With PBEsol, we obtain for BaAuZn2 (R-3m) a phonon-limited resistivity at 300 K of 62.8 μΩ cm.
Calculations on Sc3RuGaAl2Ge2 (Amm2) with r2SCAN (remark: doubtful) yield a phonon-limited resistivity at 300 K of 50.9 μΩ cm.
Calculations on NbWIrCu (Pmm2) with PBEsol yield a phonon-limited resistivity at 300 K of 21.6 μΩ cm.
With PBEsol, we obtain for Ca2CuAl7 (P4mm) a phonon-limited resistivity at 300 K of 13.0 μΩ cm.
Calculations on CaYAg2Ga4 (Amm2) with r2SCAN yield a phonon-limited resistivity at 300 K of 24.8 μΩ cm.
With r2SCAN, we obtain for Hf2Nb2Al3 (P6/mmm) (with the lattice vectors of Hf2Zr2Al3) a phonon-limited resistivity at 300 K of 79.9 μΩ cm.
Calculations on BaLaHf2O5 (P4/mmm) with r2SCAN yield a phonon-limited resistivity at 300 K of 84.7 μΩ cm.
With r2SCAN, we obtain for BaZnGe3 (I4mm) a phonon-limited resistivity at 300 K of 20.0 μΩ cm.